Simulation summary

- Ta4B3Sn in P63/mmc, no. 194, neutral Ta vacancy (6-fold site), vs. pure elements, 48 atoms/cell: r2SCAN+SOC (remark: doubtful: it includes the strain energy of another functional's geometry) E_f 7.54 eV
- Ga3B2As5 in Imm2, neutral As vacancy (next to 2 B and 2 Ga), 50-atom cell, from the pure elements: HSE06 (remark: doubtful: it includes the strain energy of another functional's geometry) E_f 3.34 eV
- Lu2GeSiO7 in Cm, no. 8, neutral interstitial Cu atom, vs. pure elements, 33 atoms/cell: r2SCAN+rVV10 (remark: doubtful: it includes the strain energy of another functional's geometry) E_f 3.82 eV
- Sb2AsS2, neutral As vacancy in a sheet, vs. pure elements, 30 atoms/cell: HSE06 (remark: doubtful: it includes the strain energy of another functional's geometry) E_f 1.66 eV
- MgV2Cl6 in C2/m, neutral V vacancy, 27-atom cell, from the pure elements: r2SCAN+D3(BJ) (remark: not the ground state) E_f 2.23 eV
- GaAl2N2As in P3m1, no. 156, neutral N-on-As antisite defect (site 2 of 2), vs. pure elements, 48 atoms/cell: SCAN (remark: doubtful: it includes the strain energy of another functional's geometry) E_f -1.89 eV
- AgCuZn2 in I-4m2, neutral Ag-on-Zn antisite (site 1 of 2), 36-atom cell, from the pure elements: PBEsol E_f 0.27 eV
- tin zinc selenide SnZnSe2 in Pmmn, no. 59, neutral Se vacancy (4-fold site), vs. pure elements, 32 atoms/cell: vdW-DF-C09 (remark: doubtful: it includes the strain energy of another functional's geometry) E_f 2.99 eV